## (010)-oriented orthorhombic Sc2In2AlN5 surface (Imm2, no. 44), film thickness 6.9 Å
AM05 results
E_vac − E_VBM: 4.0 eV